formula  space group  case  functional  result
PtNi2Al3  Fmm2  +1.2% uniaxial strain along [100]  CHGNet 0.3.0 (machine-learned potential)  strain energy 0.735 meV per atom; applied uniaxial stress (σ > 0 for tension) 1.410 GPa
AlN<sub>5</sub>Sc<sub>3</sub>Y  Imm2, No. 44  biaxially strained by +2.4% in the (010) plane  r²SCAN  strain energy 16.44 meV per atom; direction-averaged in-plane stress σ<sub>ip</sub> (positive for tension) 9.234 GPa
NaSnP  P63mc  +3% biaxial strain in the (10-10) plane, other dimensions held  PET-OMAD-S (machine-learned potential)  strain energy 9.519 meV per atom; direction-averaged in-plane stress σ<sub>ip</sub> (positive for tension) 1.893 GPa
Co<sub>3</sub>CuNi<sub>4</sub>  P3m1, No. 156  biaxially strained by -3% in the (10-10) plane  MACE-MPA-0 (machine-learned potential)  strain energy 23.25 meV per atom; direction-averaged in-plane stress σ<sub>ip</sub> (positive for tension) -11.87 GPa